First-principles data

clean Rh(111) surface, surface Rh atom (bonded to H and 9 Rh; level with the adsorbate-free surface's top heavy atom; one of 2 alike) beside reacted SiH2I2 (split into SiH (on Rh), H (on Rh) and 2 × I (on Rh)), adsorbed at a surface density of 1.01 × 10¹⁴ per cm² / r²SCAN on r²SCAN+rVV10 geometries (remark: other products may be lower) / Bader charge of Rh (ground state) 0.01 e / Bader charge of Rh (with the core hole, counting its charge) -0.11 e / range of the initial-state Rh 3d5/2 shifts over the like atoms (highest less lowest) 0.11 eV